Simulation summary

Formula; Case; Theory; Remark; Reaction energy (electronic) [eV]; Gibbs free energy of reaction at 200 °C and 1 bar partial pressure of each gas [eV]; Gibbs free energy of reaction at 300 °C and 1 bar partial pressure of each gas [eV]; Gibbs free energy of reaction at 400 °C and 1 bar partial pressure of each gas [eV]
Ir deposition reaction Ir(CH2CHCH2)3 (g) + 51/2 O3 (g) → Ir (s) + 9 CO2 (g) + 51/2 O2 (g) + 15/2 H2O (g); -; r²SCAN+rVV10//rev-vdW-DF2; this method missed its lab check, putting depositions too far uphill; -100.27; -110.50; -112.73; -114.90
reaction RuCp2(g) + 5 H2(g) → Ru(s) + 5 C2H4(g); -; optB88-vdW//rev-vdW-DF2; this method missed its lab check, putting depositions too far uphill; -0.40; 0.01; -0.05; -0.09
solid molybdenum formation via MoF5(g) + 5/4 CH3OH(g) → Mo(s) + 5/4 CO(g) + 5 HF(g); -; optB88-vdW//rev-vdW-DF2; this method missed its lab check, putting depositions too far uphill; 2.88; 0.22; -0.29; -0.79
reaction 5 PtSi(s) + Pt(PF3)4(g) → 2 Pt2Si(s) + 2 PtP2(s) + 3 SiF4(g); -; RPBE//rev-vdW-DF2; this method missed its lab check, putting depositions too far uphill; -9.52; -10.53; -10.71; -10.89
reaction Ti(CH3)2Cp2(g) + 3 Al(CH3)3(g) → Al3Ti(s) + 21/5 CpH(g) + 89/10 H2(g); -; rev-vdW-DF2; this method missed its lab check, putting depositions too far uphill; 6.11; 0.42; -0.47; -1.36
reaction Mo(CO)6(g) + 2 SiH2I2(g) → MoSi2(s) + 6 CO(g) + 4 HI(g); -; RPBE//rev-vdW-DF2; this method missed its lab check, putting depositions too far uphill; 5.60; 0.66; -0.27; -1.19
the reaction Pt(CH3)3Cp(g) + SiH3N(CH3)2(g) → PtSi(s) + CpH(g) + CH3NCH2(g) + 3/2 C2H4(g) + 3 H2(g); -; r²SCAN+rVV10//rev-vdW-DF2; this method missed its lab check, putting depositions too far uphill; 0.51; -2.67; -3.22; -3.77
reaction Rh(C2H4)2(acac)(g) → Rh(s) + CH2CO(g) + 2 C2H4(g) + C2H2(g) + CO(g) + 3/2 H2(g); acac: acetylacetonate; optB88-vdW//rev-vdW-DF2; this method missed its lab check, putting depositions too far uphill; 5.63; 0.95; 0.11; -0.72
net reaction Ni(PF3)4(g) + Si2H6(g) = NiSi2(s) + 4PF3(g) + 3H2(g); -; r²SCAN+rVV10//rev-vdW-DF2; this method missed its lab check, putting depositions too far uphill; 1.09; -2.41; -3.06; -3.71
gas-to-solid reaction forming one TaSi2(s) from TaF5(g) and 13/2 Si2H6(g), with 5/4 SiF4(g) and 39/4 SiH4(g) as by-products; -; rev-vdW-DF2; this method missed its lab check, putting depositions too far uphill; -3.63; -5.01; -5.27; -5.50
reaction 8 Mo(s) + (CH3)2NNH2(g) → 2 Mo2C(s) + 2 Mo2N(s) + 4 H2(g); -; RPBE//rev-vdW-DF2; not checked against measurements; -1.41; -3.95; -4.28; -4.63
reaction Al(N(CH3)2)3(g) + Rh(CH2CHCH2)(CO)2(g) → RhAl(s) + CH3CHCH2(g) + HN(CH3)2(g) + 2 CH3NCH2(g) + 2 CO(g); -; rev-vdW-DF2; this method missed its lab check, putting depositions too far uphill; 1.65; -1.53; -2.14; -2.74